Simulation summary

ZrRhAuZn [I-4m2] / r2SCAN / 3d-projected electron count per Zn site in the occupied bands 9.9 / occupied Zn 3d band center relative to the Fermi level -7.99 eV
Al2S3 [Cmc21] / r2SCAN+rVV10 / B/G 1.76 / longitudinal wave velocity 5.58 km/s / transverse speed of sound 3.18 km/s / vm 3.53 km/s / Debye characteristic temperature 390 K / minimum phonon thermal conductivity 0.91 W/m·K